DFT results

Formula; Space group; Case; Method; Calculated band gap [eV]; experimental value
Tl2SbBi; P4/mmm; +1% uniaxial strain along [001]; DFT (PBEsol); 0.00; -
NbO6Pb2Sb; Amm2; biaxially strained by +2.4% in the (001) plane; DFT (PBE); 1.76; -
Mo2SSe3; P3m1; +3% biaxial strain in the (0001) plane; rev-vdW-DF2; 0.33; -
Hg3S2Te; C2; P1 site ordering, fraction of unlike pairs = 13%; PBEsol0; 1.63; -
TiTaNbC3; P3m1; on the lattice of VTaNbC3; vdW-DF; 0.00; -
CoPdGe2; P21; -3% biaxial strain in the (001) plane, other dimensions held; DFT (PBEsol); 0.00; -
defect chalcopyrite Ga2Se4Zn; I-4; biaxially strained by +1% in the (001) plane; HSE06@PBE; 2.41; unstrained Ga2Se4Zn (defect chalcopyrite, I-4): band gap = 2.2 eV (298 K, approximate)
AlCu2InO4; P-3m1; biaxially strained by +0.8% in the (0001) plane; HSE03; 1.81; -
Ag2BaS2; P-3m1; biaxially strained by +1.5% in the (10-10) plane; r2SCAN meta-GGA; 1.26; -
GaB4P5; Cm; +1.2% biaxial strain in the (001) plane; HSE06@PBE; 1.19; -
BeZn3Te4; Pm; -; HSE06@PBE; 2.41; -
AgBePt2; Fm-3m; -; optB88-vdW; 0.00; -
GaInSb2; Pmmn; -; RPBE; 0.00; Ga0.5In0.5Sb (alloy, F-43m): band gap = 0.34 eV
Cd5HgS3Se3; Cm; +1% biaxial strain in the (001) plane; DFT (PBE); 0.41; -
CSi; P63/mmc; -; GFN1-xTB (tight binding); 1.56; CSi (hexagonal, P63mc): band gap = 3.26 eV
LaO7Si2Y; C2; -; HSE06@PBE; 6.72; -